r2SCAN run on Ag₅Au (space group P4/mmm) finished: electron occupation of the 4d subshell per silver atom = 9.9, occupied Ag 4d band center relative to the Fermi level = -4.75 eV, electron occupation of the 5d subshell per gold atom = 9.8, occupied Au 5d band center relative to the Fermi level = -4.34 eV
r2SCAN run on As₄Hf₂Pd₄Ti (space group Pm) finished: electron occupation of the 5d subshell per hafnium atom = 3.0, occupied Hf 5d band center relative to the Fermi level = -3.24 eV, electron occupation of the 3d subshell per titanium atom = 2.9, occupied Ti 3d band center relative to the Fermi level = -2.23 eV, electron occupation of the 4d subshell per palladium atom = 9.2, occupied Pd 4d band center relative to the Fermi level = -3.76 eV
r2SCAN+rVV10 run on TlSnBrF2 (space group P21/m) finished: electron occupation of the 6s subshell per thallium atom = 1.9, DOS-weighted average of E − E_VBM over occupied Tl 6s states = -3.34 eV, electron occupation of the 6p subshell per thallium atom = 0.6, DOS-weighted average of E − E_VBM over occupied Tl 6p states = -2.94 eV, electron occupation of the 5s subshell per tin atom = 1.7, DOS-weighted average of E − E_VBM over occupied Sn 5s states = -3.89 eV
r2SCAN run on Bi₂Hf₄Ir (space group I4/mcm) finished: electron occupation of the 5d subshell per hafnium atom = 3.1, occupied Hf 5d band center relative to the Fermi level = -2.34 eV, electron occupation of the 5d subshell per iridium atom = 7.8, occupied Ir 5d band center relative to the Fermi level = -3.92 eV, electron occupation of the 6s subshell per bismuth atom = 1.7, occupied Bi 6s band center relative to the Fermi level = -11.55 eV
r2SCAN run on IrNbRu₂ (space group P4/mmm) finished: electron occupation of the 4d subshell per niobium atom = 4.1, occupied Nb 4d band center relative to the Fermi level = -3.03 eV, electron occupation of the 4d subshell per ruthenium atom = 7.2, occupied Ru 4d band center relative to the Fermi level = -2.66 eV, electron occupation of the 5d subshell per iridium atom = 7.8, occupied Ir 5d band center relative to the Fermi level = -3.34 eV
r2SCAN+U run on CuF₉Mn₂ (space group C2/m) finished: electron occupation of the 3d subshell per copper atom = 9.0, occupied Cu 3d band center relative to the Fermi level = -3.78 eV, electron occupation of the 3d subshell per manganese atom = 4.6, occupied Mn 3d band center relative to the Fermi level = -4.74 eV, electron occupation of the 2p subshell per fluorine atom = 5.6, occupied F 2p band center relative to the Fermi level = -4.07 eV
r2SCAN run on La6AlGe2 (space group Immm) finished: electron occupation of the 5d subshell per lanthanum atom = 2.1, occupied La 5d band center relative to the Fermi level = -1.32 eV, electron occupation of the 4f subshell per lanthanum atom = 0.1, occupied La 4f band center relative to the Fermi level = -1.04 eV, electron occupation of the 3p subshell per aluminum atom = 2.2, occupied Al 3p band center relative to the Fermi level = -1.17 eV
r2SCAN run on CoLa₄Ni₂ (space group C2/m) finished: electron occupation of the 3d subshell per nickel atom = 8.8, occupied Ni 3d band center relative to the Fermi level = -2.10 eV
r2SCAN+rVV10 run on IrLaSb₂ (space group Cmmm) finished: electron occupation of the 5s subshell per antimony atom = 1.6, occupied Sb 5s band center relative to the Fermi level = -10.11 eV, electron occupation of the 5p subshell per antimony atom = 3.3, occupied Sb 5p band center relative to the Fermi level = -3.80 eV
r2SCAN run on Ba2PdAuIn4 (space group Amm2) finished: electron occupation of the 5s subshell per indium atom = 1.3, occupied In 5s band center relative to the Fermi level = -5.31 eV, electron occupation of the 5p subshell per indium atom = 2.4, occupied In 5p band center relative to the Fermi level = -2.44 eV
r2SCAN+rVV10 run on Co2TaSe3 (space group P21/m) finished: electron occupation of the 3d subshell per cobalt atom = 7.7, occupied Co 3d band center relative to the Fermi level = -2.64 eV, electron occupation of the 5d subshell per tantalum atom = 4.0, occupied Ta 5d band center relative to the Fermi level = -3.72 eV, electron occupation of the 4p subshell per selenium atom = 4.5, occupied Se 4p band center relative to the Fermi level = -4.31 eV
r2SCAN run on Ba₂HfInO₆ (space group Fm3̄m) finished: electron occupation of the 5d subshell per hafnium atom = 1.9, occupied Hf 5d band center relative to the Fermi level = -2.56 eV, electron occupation of the 2p subshell per oxygen atom = 5.1, occupied O 2p band center relative to the Fermi level = -1.54 eV